DFT results

Calculations on Sc$_{5}$P$_{4}$O (No. 79) with MACE-MPA-0 (machine-learned potential) yield an isotropic shear modulus μ (Hill approximation) of 67.54 GPa, a Hill-averaged Young's modulus of 159.1 GPa, a C$_{11}$ of 207.5 GPa, a C$_{12}$ of 49.10 GPa, a C$_{13}$ of 16.91 GPa and a C$_{33}$ of 169.6 GPa.